Computed values

At the r²SCAN+U level, B4Mn4O16Pb3Sr (Pm, monoclinic) shows a bulk modulus B of 91 GPa. According to r²SCAN+rVV10, K2CuMnCl6 (Pbam) has a bulk modulus B of 35 GPa. According to r²SCAN+rVV10, K2Tl8Se5 (C2) has a bulk modulus B of 18 GPa. According to DFT (r2SCAN), C2HoNi (Amm2, orthorhombic) has a bulk modulus B of 174 GPa. According to DFT-PBE, Au4Sc (I4/m, tetragonal) has a bulk modulus B of 131 GPa. According to r²SCAN+rVV10, GdS3Sc (Pnma, orthorhombic) has a bulk modulus B of 83 GPa. At the r²SCAN+rVV10 level, Cu2GaITe2 (I-4m2, tetragonal) shows a bulk modulus B of 52 GPa. According to DFT (r2SCAN), CaF6NaY (P312, trigonal) has a bulk modulus B of 55 GPa. At the r²SCAN+rVV10 level, CsAlTi2O6 (C2/c) shows a bulk modulus B of 87 GPa. According to DFT-PBE, AsO4Sc (P2_1/c, monoclinic) has a bulk modulus B of 177 GPa. At the DFT (r2SCAN) level, Li2ZnO2 (P-4m2) shows a bulk modulus B of 113 GPa. At the DFT (r2SCAN) level, BrLuS (P2_1/c, monoclinic) shows a bulk modulus B of 53 GPa. At the DFT (r2SCAN) level, AlB2Cr2 MAB phase shows a bulk modulus B of 206 GPa. According to DFT (r2SCAN), N4OP2Si (Pbam, orthorhombic) has a bulk modulus B of 218 GPa. According to DFT-PBE, B2Ir2Nd (Fddd, orthorhombic) has a bulk modulus B of 192 GPa. At the DFT (r2SCAN) level, AuGdInPd (F-43m, cubic) shows a bulk modulus B of 103 GPa.